First-principles data

Al₂CoFe (P4/mmm) (P4/mmm-ordered, unlike-pair fraction 67%) was studied in LDA, where its E_rel (reference: P4/mmm ordering, 33% unlike pairs) equals -3.604 meV per atom.